DFT results

We ran mBEEF on Ba$_4$PtTeI$_2$ [No. 10] (remark: doubtful: it includes the strain energy of another functional's geometry) and found that its enthalpy of formation is -1.59 eV atom⁻¹. When Ti$_5$Sn [No. 65] is calculated with RPA@r2SCAN, the enthalpy of formation is -0.22 eV atom⁻¹. When SrPbGe2O6 [Fm-3m] is calculated with rSCAN (remark: doubtful: it includes the strain energy of another functional's geometry), the enthalpy of formation is -2.01 eV atom⁻¹. We ran DFT (r2SCAN) on BaCaZnSe$_3$ [No. 1] (P1 order with 61% unlike pairs) and found that its enthalpy of formation is -1.79 eV atom⁻¹. We ran DFT (PBEsol) on ReMoPSb$_3$ [No. 8] and found that its enthalpy of formation is 0.00 eV atom⁻¹. We ran DFT (PBEsol) on MgCdHg$_4$Se$_2$Te$_4$ [No. 5] (remark: doubtful: it relaxed to a cell whose proportions differ from the given one's by over 8%) and found that its enthalpy of formation is -0.27 eV atom⁻¹. When FeCu2Al4 [R3m] (R3m order with 75% unlike pairs) is calculated with DFT (PBEsol), the enthalpy of formation is -0.25 eV atom⁻¹. When Hf$_3$TiS$_5$Se$_3$ [No. 156] is calculated with r2SCAN+D3(BJ), the enthalpy of formation is -1.70 eV atom⁻¹. When Zr2Ga3 [Cmcm] is calculated with PET-MAD-S 1.6 (machine-learned potential), the enthalpy of formation is -0.62 eV atom⁻¹. When Ge$_5$Se$_7$ [No. 12] is calculated with DFT (r2SCAN), the enthalpy of formation is -0.16 eV atom⁻¹. When CH8N4O4Te [P-1] is calculated with r2SCAN+D4 (remark: doubtful: it includes the strain energy of another functional's geometry), the enthalpy of formation is -0.51 eV atom⁻¹. When Rb$_2$AgAuCl$_5$F [No. 42] is calculated with DFT (PBEsol), the enthalpy of formation is -1.21 eV atom⁻¹. When W$_5$Cu [No. 12] is calculated with hybrid DFT (HSE06), the enthalpy of formation is 0.47 eV atom⁻¹. We ran LAK on NbSeS [Pm] (remark: doubtful: it includes the strain energy of another functional's geometry) and found that its enthalpy of formation is -1.00 eV atom⁻¹. When ScNbCo$_4$ [No. 216] is calculated with DFT (r2SCAN), the enthalpy of formation is -0.06 eV atom⁻¹. When La$_{12}$Sn$_3$Al [No. 123] is calculated with r2SCAN+SOC, the enthalpy of formation is -0.47 eV atom⁻¹.